At the PET-MAD-S 1.6 (machine-learned potential) level, Ba4SbP (Cmcm) shows a Debye temperature from elastic constants of 179.3 K. According to PBEsol, Sr2Pd (I4/mmm) has a Debye temperature from elastic constants of 169.9 K.